Simulation summary

| crystal | space group | theory | Sommerfeld coefficient γ (r2SCAN, SOC-corrected where applicable) [mJ/(mol K²)] | superconducting transition temperature from anisotropic Eliashberg theory in r2SCAN, including any correction for spin-orbit coupling [K] | electron-phonon coupling strength from r²SCAN with any correction for spin-orbit interaction | isotropic Eliashberg Tc (r2SCAN, SOC-corrected where applicable) [K] | defect-free London length λL calculated with r2SCAN, including the spin-orbit correction if any [nm] | ξ_clean (r²SCAN, incl. spin-orbit coupling correction, if any) [nm] |
|---|---|---|---|---|---|---|---|---|
| hexagonal Ga1 Sn3 Zr5 | P63/mcm | Eliashberg theory (on r²SCAN's linear response, with PBEsol's spin-orbit correction) | 19.71 | 0.5 | 0.43 | 0.4 | 87 | 657 |